DFT results

CoPO (space group P2<sub>1</sub>3) by PET-OMAD-S (machine-learned potential) => incompressibility 193 GPa
Nb<sub>3</sub>Ge<sub>2</sub> (space group P4/mbm) by PET-OMat-S (machine-learned potential) => c<sub>44</sub> 97.22 GPa, Poisson's ratio (Voigt–Reuss–Hill average) 0.339
ScTiPbN (space group P-6m2) by HSE06 (remark: doubtful: it includes the strain energy of another functional's geometry) => ΔE<sub>f</sub> -1.11 eV per atom
LiGeBiS3 (space group P3m1) by r²SCAN => atomic volume 21.3 Å³ per atom
TiP-type HfAs, +1% equibiaxial strain in (0001) by PET-OMat-S (machine-learned potential) => strain-induced change in total energy 1.932 meV atom⁻¹, mean in-plane stress σ<sub>∥</sub> (positive = tensile) 1.533 GPa
TiTaCo<sub>4</sub>Ag<sub>2</sub> (space group P-4m2) by PBEsol => atomic volume 12.9 Å³ per atom
InAlBi2 (space group Cm) by HSE06 (remark: doubtful: it includes the strain energy of another functional's geometry) => energy relative to the I-42d ordering 10.96 meV atom⁻¹
Na<sub>3</sub>TeF (space group Pm-3m), +1.5% (001) biaxial strain, out-of-plane dimension fixed by DSH => calculated band-gap energy 3.72 eV